Computed values

PBEsol gives cesium manganese trichloride (R-3m, #166) (-3% strain applied along the [1-100] axis) (remark: not the ground state) a lattice constant a of 7.063 Å, a lattice parameter c of 27.09 Å, a mass density of 3.683 g/cc, an avg. NN distance rNN of 2.698 Å, a smallest first-neighbour distance of manganese of 2.466 Å and a longest Mn–neighbour distance in the first coordination sphere of 2.526 Å. Measurements on unstrained CsMnCl3 (CsMnCl3 I (rhombohedral, 9-layer), R-3m) find a density of 3.49 g/cm³ (X-ray density). Measurements on unstrained CsMnCl3 (CsMnCl3-I, rhombohedral, R-3m) find a = 7.288, c = 27.44 Å.
PBEsol gives Cs₂I₆PbSn (P4/m, #83) ((001) in-plane biaxial strain of -2%) a lattice constant a of 8.389 Å, a lattice parameter c of 6.379 Å, a mass density of 5.005 g/cc, an avg. NN distance rNN of 3.243 Å, a smallest first-neighbour distance of cesium of 3.825 Å and a longest Cs–neighbour distance in the first coordination sphere of 4.194 Å.
r2SCAN gives CdHgS₅Zn₃ (R3m, #160) ((0001) in-plane biaxial strain of +0.8%) a lattice constant a of 3.964 Å, a lattice parameter c of 48.79 Å, a mass density of 5.024 g/cc, an avg. NN distance rNN of 2.390 Å, a smallest first-neighbour distance of cadmium of 2.503 Å and a longest Cd–neighbour distance in the first coordination sphere of 2.519 Å.
PBE gives LaYGa2O6 (R32) (at 15 GPa) a lattice constant a of 5.421 Å, a lattice parameter c of 12.88 Å, a mass density of 7.038 g/cc, an avg. NN distance rNN of 2.011 Å, a smallest first-neighbour distance of gallium of 1.937 Å and a longest Ga–neighbour distance in the first coordination sphere of 1.958 Å.
PBE predicts that cubic strontium zirconium oxide (P = 7.5 GPa) has a lattice constant a of 4.111 Å, a mass density of 5.421 g/cc, an avg. NN distance rNN of 2.226 Å, a smallest first-neighbour distance of oxygen of 2.056 Å, a longest O–neighbour distance in the first coordination sphere of 2.056 Å and a relative change in volume ΔV/V0 of -4.364 %. Experimentally, SrZrO3 (cubic perovskite, Pm-3m) at ambient pressure has a = 4.154 Å (high-temperature phase, stable above 1360 K). Experimentally, SrZrO3 (cubic, Pm-3m) at ambient pressure has a density of 5.48 g/cm³ (theoretical density).
PBEsol gives Ca₃Cu₂FeO₆ (P4/mmm, #123) ((001) in-plane biaxial strain of +0.5%) a lattice constant a of 3.841 Å, a lattice parameter c of 9.497 Å, a mass density of 4.731 g/cc, an avg. NN distance rNN of 2.053 Å, a smallest first-neighbour distance of copper of 1.921 Å and a longest Cu–neighbour distance in the first coordination sphere of 1.921 Å.
PBE gives Au₂In (P6₃/mmc, #194) a lattice constant a of 4.833 Å, a lattice parameter c of 5.834 Å, a mass density of 14.32 g/cc and an avg. NN distance rNN of 2.833 Å.
PBE+U gives Gd₃Si₃Zn₂ (Cmcm, #63) a lattice constant a of 4.212 Å, a lattice constant b of 10.81 Å and a lattice parameter c of 14.29 Å.
r2SCAN predicts that BiNbO₆Pb₂ (Amm2, #38) ((010) in-plane biaxial strain of -3%) has a lattice constant a of 7.795 Å, a lattice constant b of 6.586 Å, a lattice parameter c of 6.409 Å, a mass density of 8.199 g/cc, an avg. NN distance rNN of 2.067 Å and a smallest first-neighbour distance of niobium of 1.824 Å.
PBEsol gives ZrAlFe4 (Pmma) (spins ferromagnetic) a lattice constant a of 4.821 Å, a lattice constant b of 4.733 Å, a lattice parameter c of 6.759 Å, a mass density of 7.355 g/cc and an avg. NN distance rNN of 2.463 Å.
PBEsol predicts that In2GaSb3 (Imm2) (+1.6% uniaxial strain along [010]) has a lattice constant a of 4.500 Å, a lattice constant b of 13.72 Å, a lattice parameter c of 6.316 Å, a mass density of 5.660 g/cc, an avg. NN distance rNN of 2.711 Å and a smallest first-neighbour distance of antimony of 2.660 Å.
r2SCAN gives TaNb2VC2 (Cm) (+1.2% uniaxial strain along [100]) a lattice constant a of 11.17 Å, a lattice constant b of 3.072 Å, a lattice parameter c of 5.308 Å, a mass density of 9.169 g/cc, an avg. NN distance rNN of 2.124 Å and a smallest first-neighbour distance of tantalum of 2.152 Å.
PBEsol gives Ga4Al2SbPAs4 (C2) (+2% biaxial strain in the (001) plane) a lattice constant a of 5.827 Å, a lattice constant b of 17.42 Å, a lattice parameter c of 5.605 Å, a mass density of 4.585 g/cc, an avg. NN distance rNN of 2.462 Å and a smallest first-neighbour distance of gallium of 2.421 Å.
PBEsol gives InGaAl2O6 (Cm) a lattice constant a of 12.32 Å, a lattice constant b of 3.069 Å, a lattice parameter c of 5.894 Å, a mass density of 5.123 g/cc, an avg. NN distance rNN of 1.850 Å and a lattice angle β of the conventional cell of 103.3 deg.
PBEsol gives Hf₂N₃V (P2/m, #10) ((001) in-plane biaxial strain of +2.4%) a lattice constant a of 5.531 Å, a lattice constant b of 3.182 Å, a lattice parameter c of 7.436 Å, a mass density of 11.42 g/cc, an avg. NN distance rNN of 2.167 Å and a smallest first-neighbour distance of hafnium of 2.118 Å.
PBEsol gives Ti8C5 (R-3m) (+1.5% biaxial strain in the (0001) plane) a lattice constant a of 6.166 Å, a lattice parameter c of 14.61 Å, a mass density of 4.589 g/cc, an avg. NN distance rNN of 2.109 Å, a smallest first-neighbour distance of titanium of 2.097 Å and a longest Ti–neighbour distance in the first coordination sphere of 2.167 Å. Experimentally, unstrained Ti8C5 (trigonal ordered, R-3m) has a = 6.115, c = 14.9 Å.
PBEsol predicts that Cd₃Mg₄S₄Se₃ (R3m, #160) ((11-20) in-plane biaxial strain of -2.4%) has a lattice constant a of 4.088 Å, a lattice parameter c of 69.07 Å, a mass density of 3.891 g/cc, an avg. NN distance rNN of 2.470 Å, a smallest first-neighbour distance of selenium of 2.522 Å and a longest Se–neighbour distance in the first coordination sphere of 2.615 Å.
LDA predicts that Sc2In2GaN5 (R3m) (-0.75% biaxial strain in the (0001) plane) has a lattice constant a of 3.153 Å, a lattice parameter c of 38.33 Å, a mass density of 6.934 g/cc, an avg. NN distance rNN of 2.203 Å, a smallest first-neighbour distance of indium of 2.274 Å and a longest In–neighbour distance in the first coordination sphere of 2.294 Å.
PBE+U gives Al₉GdLu₂Ni₆ (P6/mmm, #191) a lattice constant a of 8.975 Å and a lattice parameter c of 4.052 Å.
PBE gives Ag₂HgNi (C2/m, #12) ((100) in-plane biaxial strain of +0.8%) a lattice constant a of 9.906 Å, a lattice constant b of 3.008 Å, a lattice parameter c of 4.778 Å, a mass density of 11.54 g/cc, an avg. NN distance rNN of 2.745 Å and a smallest first-neighbour distance of mercury of 2.823 Å.
PBEsol gives Cd2WMoO8 (P2) (-1.2% uniaxial strain along [001]) a lattice constant a of 5.049 Å, a lattice constant b of 5.910 Å, a lattice parameter c of 4.983 Å, a mass density of 7.067 g/cc, an avg. NN distance rNN of 1.894 Å and a smallest first-neighbour distance of molybdenum of 1.772 Å.
PBE+D3(BJ) predicts that WReS2Se2 (P3m1) has a lattice constant a of 3.188 Å, a lattice parameter c of 12.50 Å, a mass density of 8.940 g/cc and an avg. NN distance rNN of 2.442 Å.
PBE+D3(BJ) gives ordered Sb₂Se₀.₅Te₂.₅ (Cm, #8) a lattice constant a of 15.02 Å, a lattice constant b of 4.207 Å, a lattice parameter c of 9.564 Å, a mass density of 6.644 g/cc, an avg. NN distance rNN of 2.852 Å and a lattice angle β of the conventional cell of 95.06 deg.
PBEsol predicts that PtRu3 (R-3m) has a lattice constant a of 2.684 Å, a lattice parameter c of 26.49 Å, a mass density of 15.03 g/cc, an avg. NN distance rNN of 2.645 Å, a smallest first-neighbour distance of platinum of 2.684 Å and a longest Pt–neighbour distance in the first coordination sphere of 2.763 Å.